{"compound": "OH-terminated m-ZrO2(-111) (4.5 bridging OH nm⁻²)", "system": "surface Zr atom (bonded to 7 O; 1.5 Å below the adsorbate-free surface's top heavy atom) beside reacted benzotriazole (split into C6H4N3 (on Zr) and H (on O)), 0.75 nm⁻² coverage", "method": "r2SCAN on r2SCAN+rVV10 geometries", "remark": "other products may be lower", "Bader effective charge of zirconium in the ground state [e]": 2.67, "q_Bader(Zr) with the core hole (hole charge included) [e]": 2.73}